First-principles data

a-Ga-Zn-O (cation ratio Ga:Zn = 5:1), Zn atom (bonded to 5 O at 2.01 to 2.13 Å), defect-free, melt-quenched sample 4; LAK on r2SCAN geometries (remark: such values missed their lab check; a learned potential made the glass; the sign means little, as η is near 1); electric quadrupole interaction constant C_Q(⁶⁷Zn): -9.2 MHz
a-Ga-Zn-O (cation ratio Ga:Zn = 1:5), Zn atom (neighbours O at 1.96, 1.97, 2.00 and 2.07 Å; nearest metal Zn at 2.67 Å; 2.36 Å from the defect) at interstitial H (charge +1; as a hydroxyl; nearest metals Zn at 2.4 Å, Zn at 2.4 Å, Zn at 2.5 Å, Zn at 2.5 Å and Zn at 2.7 Å); r²SCAN (remark: such values missed their lab check; a learned potential made the glass); electric quadrupole interaction constant C_Q(⁶⁷Zn): -12.4 MHz; electric-field-gradient (EFG) asymmetry η: 0.85
amorphous In-Ga-Zn oxide (In:Ga:Zn = 2:1:3), Zn atom (bonded to 3 O at 1.86 to 2.01 Å), defect-free, quenched sample 3; r2SCAN with semicore states (remark: such values missed their lab check; a learned potential made the glass); electric quadrupole interaction constant C_Q(⁶⁷Zn): 48.0 MHz
a-Ga-Zn-O (cation ratio Ga:Zn = 1:1), Zn atom (bonded to 4 O at 1.92 to 2.15 Å), defect-free, melt-quenched sample 3; LAK on r2SCAN geometries (remark: such values missed their lab check; a learned potential made the glass); electric quadrupole interaction constant C_Q(⁶⁷Zn): -24.0 MHz